DFT results

formula	symmetry	theory	remark	alloy formation enthalpy from the R-3 parent compounds Zr2VSe6 and Hf2VSe6 [meV per atom]
HfZrVSe6	R3, no. 146	r2SCAN+rVV10	doubtful: it includes the strain energy of another functional's geometry	-1.579